Crystal; System; Functional; Remark; Molecular E_ads, negative for exothermic adsorption [eV]
amorphous SiO2 with 4.1 OH per nm²; "MoO2Cl2 adsorbed on a full inhibitor layer of hexamethyldisilazane (bound by SiMe3(NHSiMe3) + H* → SiC3H9* + SiC3H11N; 2.8 per nm²), less one molecule per cell,, 1.45 nm² cell"; HSE06-D3(BJ)//r2SCAN+rVV10; "not checked against measurements; one patch of a glass that a learned potential made; the slab has a lower form"; -0.67